Within PBEsol, neutral Va_F in rhombohedral PtAgF6 in R-3, no. 148 (32-atom cell, chemical potentials of the pure elements) is found to have a defect formation energy of 2.84 eV.
Neutral Va_Ti (site 1 of 2) in hexagonal Ti2Ir3Rh3 in P-6m2, no. 187 (24-atom cell, chemical potentials of the pure elements) was studied in PET-OMAD-S (machine-learned potential), where its defect formation energy equals 4.94 eV.